Mg3Pt7 [C2/m] by PBEsol (remark: without LO-TO splitting) -> highest zone-center phonon 314 cm-1
Ta2NbRu2Cu [P4mm] by PET-OMat-S (machine-learned potential) (remark: doubtful: it relaxed to a cell whose proportions differ from the given one's by over 8%; without LO-TO splitting) -> highest zone-center phonon 198 cm-1
GaMoO₄F [P4/nmm] by PBEsol (remark: without LO-TO splitting) -> highest zone-center phonon 981 cm-1
CaPd₂Sn [Pmmn] by PBEsol (remark: without LO-TO splitting) -> highest zone-center phonon 210 cm-1
ordered Ga₂Se₁.₅Te₁.₅ [Cm] by PBEsol (remark: without LO-TO splitting) -> highest zone-center phonon 272 cm-1
Ti₆C₅O [C2/m] by PBEsol (remark: without LO-TO splitting) -> highest zone-center phonon 721 cm-1
Ni2Ag2In5Bi [P3m1] by SevenNet-0 (machine-learned potential) (remark: without LO-TO splitting) -> highest zone-center phonon 169 cm-1
Cr2CoB2 [P4/mbm] by SevenNet-l3i5 (machine-learned potential) (remark: without LO-TO splitting) -> highest zone-center phonon 628 cm-1
ordered Cd₀.₆Zn₀.₄S₀.₆Te₀.₄ [Cm] by PET-OMat-S (machine-learned potential) (remark: without LO-TO splitting) -> highest zone-center phonon 284 cm-1
Rb₂LiRhH₆ [P3̄m1] by LDA (remark: without LO-TO splitting) -> highest zone-center phonon 1862 cm-1
Y₃Sc₂InN₆ [C2/m] by PET-OMat-S (machine-learned potential) (remark: without LO-TO splitting) -> highest zone-center phonon 572 cm-1
Sc₃Pt₂Ag₃ [P6̄2m] by SevenNet-l3i5 (machine-learned potential) (remark: without LO-TO splitting) -> highest zone-center phonon 259 cm-1